Computed values

Vanadium incorporated on the silicon sublattice adjacent to arsenic incorporated on the silicon sublattice in 4H-silicon carbide (4H polytype, charge 0, spin 1, on the hexagonal site of Si and the quasi-cubic site of Si, about Cs symmetry, nucleus: Si with 4 C at 1.84 to 1.90 Å, 3.1 Å from the atom with the most spin, mean of 2 alike) was studied in r²SCAN on HSE06 geometries (remark: the isotropic part lacks core polarization), where its isotropic ²⁹Si hyperfine coupling a equals -16.8 MHz and its axial ²⁹Si hyperfine coupling b (A∥ = a + 2b) equals -0.97 MHz.

The Pt_Si-Bi_Si associate in diamond cubic silicon [Fd-3m] (charge 0, spin 1/2, about Cs symmetry, nucleus: Si with 3 Si at 2.34 Å and 1 Bi at 2.63 Å, 4.43 Å from the atom with the most spin) was studied in r²SCAN on HSE06 geometries (remark: the ground state is unsure; the isotropic part lacks core polarization), where its isotropic ²⁹Si hyperfine coupling a equals -22.1 MHz and its axial ²⁹Si hyperfine coupling b (A∥ = a + 2b) equals -7.89 MHz.